Simulation summary

* CdSnZnO3 in P4mm: DFT (LDA) formation energy from the elements -1.10 eV per atom
* CdPd in Pm-3m: DFT-PBE formation energy from the elements -0.38 eV per atom
* SnZnSeTe in Pm: RPBE (remark: doubtful: it includes the strain energy of another functional's geometry) formation energy from the elements -0.33 eV per atom
* AuCuIn4 in I422: DFT-PBE formation energy from the elements -0.09 eV per atom
* SnPtS4 in C2/m: DFT-r2SCAN (remark: doubtful: it includes the strain energy of another functional's geometry) formation energy from the elements -0.51 eV per atom
* Cd2ZnSSe2 in I-4m2: DFT (LDA) (remark: doubtful: it includes the strain energy of another functional's geometry) formation energy from the elements -0.59 eV per atom
* VTiGe2 in Immm: DFT-r2SCAN (remark: doubtful: it includes the strain energy of another functional's geometry) formation energy from the elements -0.29 eV per atom
* CdTe in P63/mmc: DFT-PBE formation energy from the elements -0.26 eV per atom; vs experiment: CdTe (F-43m): formation enthalpy -102.6 kJ/mol (298 K)
* TaNbP2 in P3m1: vdW-DF-C09 formation energy from the elements -0.12 eV per atom
* Au3Al in Pm-3m: DFT-PBE formation energy from the elements -0.19 eV per atom
* TiNbCo4 in F-43m: DFT (LDA) (remark: doubtful: it includes the strain energy of another functional's geometry) formation energy from the elements -0.33 eV per atom
* Mo2Co in Fm-3m: DFT-PBEsol formation energy from the elements 0.65 eV per atom
* Zn2ScAl3O8 in R-3m: DFT-PBE formation energy from the elements -2.68 eV per atom
* In4B4As3Sb5 in Pmm2: PBE+D3(BJ) (remark: doubtful: it includes the strain energy of another functional's geometry) formation energy from the elements 0.35 eV per atom
* TiWIr3Ni3 in Pmm2: PET-OMat-S (machine-learned potential) formation energy from the elements -0.39 eV per atom
* MoN in P63mc: vdW-DF formation energy from the elements -0.38 eV per atom; vs experiment: MoN (phase not stated): formation enthalpy -70 kJ/mol
* rocksalt VH: DFT (LDA) formation energy from the elements -0.31 eV per atom
* K2PbCuBr6 in Fm-3m: DFT-PBEsol formation energy from the elements -1.14 eV per atom
* TiCrO2 in P-3m1: DFT-PBE formation energy from the elements -1.67 eV per atom
* Au2S3 in Fdd2: LAK (remark: doubtful: it includes the strain energy of another functional's geometry) formation energy from the elements -0.02 eV per atom
* MgHgBe3S5 in R3m: DFT-PBEsol formation energy from the elements -0.85 eV per atom
* Al8Se5S3 in Cm: PET-OMat-S+D3(BJ) (machine-learned potential) formation energy from the elements -0.74 eV per atom
* rocksalt NaCl in Fm-3m: rSCAN formation energy from the elements -2.08 eV per atom; vs experiment: formation enthalpy -411.15 kJ/mol (298.15 K)
* Al2B3N4P in Cm: rev-vdW-DF2 formation energy from the elements -0.79 eV per atom